{"formula": "YAu8Sc7S16 (01-15) surface", "sg": "R-3m", "xc": "r2SCAN", "specific surface energy [J m-2]": 0.58}